First-principles data

With DFT (PBEsol), we obtain for AgBF4 (Cmcm) a lowest optical phonon at the zone centre (negative if imaginary) of 15.16 cm⁻¹, a mean electronic relative permittivity of 2.211 and a long-wavelength refractive index (mean over directions) of 1.487. Calculations on tetragonal Cd₂AsCl (I4̄2d, #122) with HISS yield a lowest optical phonon at the zone centre (negative if imaginary) of 30.65 cm⁻¹. Calculations on tetragonal La₃YSc₄Sb₄ (I4mm, #107) with DFT (PBEsol) yield a lowest optical phonon at the zone centre (negative if imaginary) of 72.43 cm⁻¹. Calculations on Lu4CS3 (I4/mmm) with DFT (PBEsol) yield a lowest optical phonon at the zone centre (negative if imaginary) of 77.27 cm⁻¹, a resistivity from phonons at 300 K (in the basal plane) of 19.10 μΩ cm, a resistivity from phonons at 300 K (along c) of 25.64 μΩ cm, an electron-phonon coupling constant λ of 0.424 and an electrons' mean free path at 300 K of 7.627 nm.